First-principles data

Q: What does HSE06 give for monoclinic W2GaC (space group Cm)?
A: The calculated band gap is 0.00 eV.

Task: estimate the HSE06 result for orthorhombic Cd2Al2O5 (space group Ima2) (at the lattice parameters of Ca2Al2O5).
Answer: calculated smallest direct gap 2.363 eV

Q: What does LDA+SOC give for hexagonal LaPtAs (space group P6_3/mmc) (remark: doubtful)?
A: The density of states within about 0.2 eV of the Fermi level is 0.345 states/eV per atom.

Q: What does BEEF-vdW give for β-MoSi2 (space group P6_222) (+2.4% (10-10) biaxial strain, out-of-plane dimension fixed)?
A: The energy relative to the unstrained cell is 23.75 meV/atom and the mean in-plane stress, positive in tension is 11.34 GPa.

Q: What does r2SCAN give for monoclinic FeCdSn2SbAs3 (space group Cm) (remark: not the ground state)?
A: The density is 5.552 g/cm³, the mean distance to the nearest neighbour is 2.533 Å, the lattice constant a is 8.496 Å, the lattice constant b is 8.621 Å, the lattice constant c is 7.450 Å and the β of the conventional cell is 124.4 °.

Task: estimate the HSE06 result for tetragonal RbFeIrAs2 (space group I-4m2).
Answer: calculated band gap 0.00 eV

Q: What does HSE06 give for orthorhombic Ge2N2O (space group Cmc2_1)?
A: The calculated band gap is 4.45 eV.

Q: What does HSE06 give for ε-Mn4N (uniaxially strained by +0.5% along [001])?
A: The density of states within about 0.2 eV of the Fermi level is 0.528 states/eV per atom, the spin polarisation near the Fermi level is -82.24 %, the largest spin moment on one atom is 4.202 μB, the energy relative to the unstrained cell is 0.066 meV/atom and the uniaxial stress, positive in tension is 0.288 GPa.
As measured, unstrained Mn4N (ε, Pm-3m) has an ordered moment of 3.85 μB (for Mn, 77 K, Mn I site, neutron diffraction).